{"compound": "TiCoNiZn", "space_group": "I-4m2, No. 119", "method": "DFT (PBEsol)", "density of electronic states g(E) within roughly 0.2 eV on either side of the Fermi level [states/eV per atom]": 0.460, "Fermi velocity averaged over the Fermi surface [10⁵ m/s]": 3.903, "arithmetic mean of the Voigt and Reuss shear moduli [GPa]": 78.54, "E_Hill [GPa]": 207.2, "elastic modulus C11 [GPa]": 259.9, "elastic modulus C12 [GPa]": 142.2}
{"compound": "Ta3W3Mo2", "space_group": "P-1, No. 2", "system": "neutral molybdenum on the tantalum site (next to 8 W), 32-atom cell", "method": "DFT (r2SCAN)", "avg. 1NN radial relaxation around the defect (+ outward, − inward) [Å]": -0.024, "maximum host-atom displacement Δr_max [Å]": 0.025}
{"compound": "Mg3Gd", "space_group": "Fm-3m", "system": "(110) surface, 5.1 Å film", "method": "optB86b-vdW+U+SOC", "remark": "not the ground state", "vacuum work function [eV]": 3.52}
{"compound": "AuCu", "space_group": "Pm-3m, No. 221", "system": "(110) surface plane, 4.3 Å film", "method": "rev-vdW-DF2", "vacuum work function [eV]": 5.31}
{"compound": "Ru3Rh", "space_group": "P-6m2, No. 187", "system": "substitutional cobalt impurity at the rhodium site (site 2 of 2), 16.7% Co", "method": "DFT (PBEsol)", "remark": "doubtful", "total spin moment m_s of the cell [μ_B]": 1.085}
{"compound": "HfTa2Te6", "space_group": "C2/m, No. 12", "method": "rVV10", "ΔH_f [eV per atom]": -0.40}
{"compound": "B2 WMo", "method": "AM05", "density of electronic states g(E) within roughly 0.4 eV on either side of the Fermi level [states/eV per atom]": 0.533}
{"compound": "Si6CGe5", "space_group": "C2, No. 5", "method": "HISS", "computed band gap [eV]": 1.00}
{"compound": "CuBiO3", "space_group": "Pnma, No. 62", "method": "DFT (r2SCAN)", "density of electronic states g(E) within roughly 0.4 eV on either side of the Fermi level [states/eV per atom]": 0.399}
{"compound": "InGaAs2", "space_group": "P-4m2, No. 115", "system": "(100) surface plane, 14.5 Å film", "method": "DFT (r2SCAN)", "ionization potential (IP) [eV]": 5.01}
{"compound": "Mg5Zn", "space_group": "R32, No. 155", "system": "(10-10) surface plane, 6.2 Å film", "method": "DFT (r2SCAN)", "specific surface energy [J/m²]": 0.78}
{"compound": "AuCu2", "space_group": "P63/mmc", "system": "neutral Cu vacancy (12-fold site), 36-atom cell", "method": "DFT (r2SCAN)", "density of electronic states g(E) within roughly 0.4 eV on either side of the Fermi level [states/eV per atom]": 0.297}
{"compound": "Al2B3As3Sb2", "space_group": "C2", "system": "Sn substituting for Al (site 2 of 2), 1 in 10", "method": "r2SCAN+D3(BJ)-ATM+SOC", "remark": "doubtful: it includes the strain energy of another functional's geometry", "substitutional energy [eV]": 1.93}
{"compound": "Cu2ZnO4", "space_group": "R3m, No. 160", "method": "DFT (LDA)", "density of electronic states g(E) within roughly 0.4 eV on either side of the Fermi level [states/eV per atom]": 0.711}
{"compound": "Ni2Ge3O8", "space_group": "C2/m", "method": "rigid-ion Morse (force field)", "atomic volume [Å³ per atom]": 10.4}
{"compound": "Sc2HfGa5", "space_group": "I4mm, No. 107", "method": "r2SCAN+SOC", "density of electronic states g(E) within roughly 0.4 eV on either side of the Fermi level [states/eV per atom]": 0.426}
{"compound": "Au5Ag", "space_group": "Cmmm, No. 65", "system": "substitutional copper impurity at the silver site, 1 in 6", "method": "DFT (r2SCAN)", "remark": "doubtful", "density of electronic states g(E) within roughly 0.4 eV on either side of the Fermi level [states/eV per atom]": 0.254}
{"compound": "SrCaAuP", "space_group": "Cm, No. 8", "method": "DFT (r2SCAN)", "remark": "doubtful", "effective mass of electrons [mₑ]": 0.47}
{"compound": "YAlO3", "space_group": "Pmc21", "system": "(110) surface, 11.8 Å film", "method": "r2SCAN+D3(BJ)-ATM", "specific surface energy [J/m²]": 1.76}
{"compound": "Pd12CuSb3", "space_group": "P4/mmm, No. 123", "system": "neutral antimony on the palladium site (site 4 of 5), 32-atom cell, from the pure elements", "method": "BEEF-vdW", "remark": "doubtful: it includes the strain energy of another functional's geometry", "formation enthalpy [eV]": 0.23}
{"compound": "La3Te2S", "space_group": "P-3m1", "method": "DFT (r2SCAN)", "ΔH_f [eV per atom]": -2.02}
{"compound": "RhNiCu2", "space_group": "I-4m2", "system": "(100) surface, 7.3 Å film", "method": "DFT (PBEsol)", "computed band gap [eV]": 0.00}
{"compound": "AgBi2O3F", "space_group": "P2_1/m, No. 11", "system": "(010) surface plane, 5.3 Å film", "method": "hybrid DFT (HSE06)", "ionization potential (IP) [eV]": 5.95}
{"compound": "NaTaBr6", "space_group": "C2/m, No. 12", "system": "sheet, 2 layers", "method": "DFT (r2SCAN)", "computed direct band gap [eV]": 2.308}
{"compound": "NiSeS", "space_group": "P213", "method": "HISS", "computed band gap [eV]": 0.00}
{"compound": "Zn2In3", "space_group": "P4/mbm, No. 127", "system": "(100) surface plane, 14.4 Å film", "method": "DFT (r2SCAN)", "vacuum work function [eV]": 4.14}
{"compound": "WSnS3Te", "space_group": "Imm2, No. 44", "system": "(110) surface plane, 10.5 Å film", "method": "r2SCAN+rVV10", "remark": "doubtful: it includes the strain energy of another functional's geometry", "specific surface energy [J/m²]": 0.38}
{"compound": "Ti2Rh", "space_group": "I4/mmm", "method": "PBEsol+DMFT", "max. long-lived d moment (PM state) [μ_B]": 0.050, "highest instantaneous on-site magnetic moment of the d electrons [μ_B]": 1.624, "quasiparticle mass enhancement": 1.149}
{"compound": "Cs2AuCuSe2", "space_group": "C2/m", "system": "(010) surface, 8.1 Å film", "method": "hybrid DFT (HSE06)", "CBM depth below vacuum [eV]": 2.27}
{"compound": "SnAu", "space_group": "Pm-3m", "system": "(110) surface, 9.9 Å film", "method": "hybrid DFT (HSE06)", "computed band gap [eV]": 0.00, "expt.": "bulk SnAu (B8_1, P63/mmc): band gap 0 eV (a metal, no gap)"}
{"compound": "TaMoN", "space_group": "Cm, No. 8", "method": "r2SCAN+D3(BJ)", "ΔH_f [eV per atom]": -0.59}
{"compound": "La8Ir3", "space_group": "R-3, No. 148", "method": "DFT (PBEsol)", "ΔH_f [eV per atom]": -0.37}